DFT results

Q: What does transition-state theory on optB88-vdW//r2SCAN+rVV10 give for the reaction Mo(PhEt)2 → Mo(PhEt)* + PhEt* (Mo(PhEt)2 = bis(ethylbenzene)molybdenum) at a full inhibitor layer of ethanol (bound by EtOH → C2H5O* + ½ H2; 5.9 per nm²) on pristine Mo(110) (at a gas pressure of 10 Pa, in a 1.54 nm² simulation cell) (remark: not checked against measurements; a by-product's leaving isn't counted; from a constrained structure, not a true saddle; the inhibitors move aside, over an unknown barrier; the top may be a constrained point on the way into the layer; with estimated vibrations)?
A: The common logarithm of the net per-site reaction rate in s⁻¹ at 150 °C, competition from other reactions ignored is -46.2, the common logarithm of the net per-site reaction rate in s⁻¹ at 250 °C, competition from other reactions ignored is -37.6 and the common logarithm of the net per-site reaction rate in s⁻¹ at 350 °C, competition from other reactions ignored is -31.7.

Task: estimate the r2SCAN+rVV10 result for t-phase Hf$_{0.5}$Zr$_{0.5}$O$_2$ (space group P42/nmc) with 12.5 cation% Sn (stress-free, Hf$_{14}$Zr$_{14}$Sn$_4$O$_{64}$ SQS supercell, one configuration).
Answer: density 8.121 g/cm^3 and effective IR-active phonon frequency 193 cm^-1

Q: What does HISS give for V_O with 2 added H near the m-HfO$_2$(001)/a-SiO$_2$ interface (within monoclinic HfO$_2$, 0.5 Å away from interface no. 2) (remark: one site in one model; a metastable level in HSE06; the passivant doesn't stay bonded at the defect; a nearby site is lower; a lower state of another sort isn't counted; includes a wider rearrangement of the stack; the same calculation in HSE06 missed its lab check)?
A: The (+4/+3) charge transition level above the VBM of monoclinic HfO$_2$ is 3.43 eV and the (+3/+2) charge transition level above the VBM of monoclinic HfO$_2$ is 1.97 eV.

Q: What does r2SCAN+rVV10 give for an N atom (in C2H6NSi; bonded to 2 C and Si; accepting an H bond from O) of the adsorbed product of the step O-SiH(NMe2)2* → O-SiH(NMeCH2)* + HNMe2 (earlier: SiH(NMe2)3 binds at O-H and loses NMe2 as HNMe2) on α-cristobalite SiO2(101) with 4.9 single silanols per nm² (coverage 0.61 per nm²) (remark: the product may have lower forms)?
A: The shortest N–C bond length is 1.46 Å, the maximum N–C bond length is 1.53 Å, the N–Si bond length is 1.72 Å, the length of the hydrogen bond accepted from oxygen, measured between H and the acceptor is 1.57 Å and the vertical offset Δz from the highest non-H atom of the pre-adsorption surface is 1.4 Å.